* Ag2InGaTe4 (I-4), (101) surface: band alignment in G0W0 (on r2SCAN's bands) ionisation energy by G0W0 at the most stable face 5.86 eV, electron affinity by G0W0 4.68 eV
* BaY2MgO5 (Pnma, No. 62), (100) facet: band alignment in G0W0 (on r2SCAN's bands) (remark: about 0.5 eV less on a face of like energy) ionisation energy by G0W0 at the most stable face 6.24 eV, electron affinity by G0W0 at the most stable face 0.51 eV
* scandium tellurate (Sc2TeO6) (P321, No. 150), (03-32) facet: band alignment in G0W0 (on r2SCAN's bands) (remark: about 0.4 eV more on a face of like energy) ionisation energy by G0W0 at the most stable face 8.82 eV, electron affinity by G0W0 at the most stable face 3.03 eV
* MgCN2 (R-3m), (01-12) surface: band alignment in G0W0 (on r2SCAN's bands) ionisation energy by G0W0 at the most stable face 7.18 eV, electron affinity by G0W0 0.46 eV
* NaPb3Cl7 (Cmcm, No. 63), (110) facet: band alignment in G0W0 (on r2SCAN's bands) (remark: from the mean of two faces 0.4 eV apart; about 0.8 eV less on a face of like energy; the crystal distorts in a learned potential) ionisation energy by G0W0 at the most stable face 8.48 eV, electron affinity by G0W0 3.07 eV
* CsTbZnSe3 (Cmcm, No. 63), (010) facet: band alignment in G0W0 (on r2SCAN's bands) (remark: 4f levels left out) ionisation energy by G0W0 at the most stable face 4.10 eV, electron affinity by G0W0 0.31 eV
* ordered In0.5Ga0.5AlO3 (C2/m, No. 12), (100) facet: band alignment in G0W0 (on r2SCAN's bands) ionisation energy by G0W0 at the most stable face 8.50 eV, electron affinity by G0W0 at the most stable face 3.31 eV
* ordered Sr0.2Ca0.8O (C2/m, No. 12), (101) facet: band alignment in G0W0 (on r2SCAN's bands) ionisation energy by G0W0 at the most stable face 5.65 eV, electron affinity by G0W0 -0.62 eV
* Sr3MoO6 (R-3, No. 148), (21-34) facet: band alignment in G0W0 (on r2SCAN's bands) (remark: about 0.5 eV less on a face of like energy) ionisation energy by G0W0 at the most stable face 6.07 eV, electron affinity by G0W0 1.59 eV
* Cs2CO3 (P21/c), (100) surface: band alignment in G0W0 (on r2SCAN's bands) ionisation energy by G0W0 at the most stable face 5.97 eV, electron affinity by G0W0 at the most stable face -0.66 eV
* K2(NO2)(NO3) (P-1), (11-1) surface: G0W0@r2SCAN, with the vacuum from r2SCAN (remark: about 0.7 eV less on a face of like energy) ionisation energy by G0W0 at the most stable face 8.04 eV, electron affinity by G0W0 0.78 eV